First-principles data

LAK with a full core hole on r2SCAN geometries gives an O atom (neighbours Ga at 1.86 Å (which has 4 O), Zn at 2.05 Å (5 O), Ga at 2.06 Å (3 O), In at 2.36 Å (5 O); 2.63 Å from the defect) at an O vacancy (charge 0; the missing O was bonded to 2 In, 1 Ga and 1 Zn; nearest metals Ga at 1.5 Å, Zn at 2.2 Å, In at 2.3 Å, In at 2.8 Å and Ga at 3.3 Å) in melt-quenched amorphous InGaZnO₄ (quench rate 270 K/ps) (1 eV broadening, energies calibrated against the measured ZnO peak) (remark: such values missed their lab check; a learned potential made the glass) an onset of the O K-edge absorption (where the cross-section reaches 0.25 Mb) of 531.70 eV, a centroid of the O K-edge absorption (over 528 to 548 eV) of 538.32 eV, a peak energy of the O K-edge absorption (1st of 2 peaks) of 536.0 eV and a peak energy of the O K-edge absorption (2nd of 2 peaks) of 540.7 eV.